Computed values

A surface Mg atom (bonded to 5 O, and to C of the adsorbate; level with the adsorbate-free surface's top heavy atom) beside intact adsorbed AlMe3 on pristine MgO (100) facet (0.71 nm⁻² coverage) was studied in HSE06 ΔSCF on r2SCAN+rVV10 geometries (remark: its lab check passed, but had no case like this; its calibration, in a metal, may not carry over), where its core-level Mg 2p3/2 binding energy (from the vacuum level of the adsorbate-free surface, calibrated to one measured line) equals 53.86 eV.